r2SCAN meta-GGA gives YMg$_2$Au$_8$ in C2/m, No. 12 a K$_0$ of 113 GPa.
r2SCAN meta-GGA gives Ta$_4$Mo$_3$Mn in P4/mmm, No. 123 a theoretical band gap of 0.00 eV.